DFT results

r2SCAN+rVV10 run on trigonal Gd2Y3P4 [P-3m1, no. 164] finished: atomic volume = 24 Å3/atom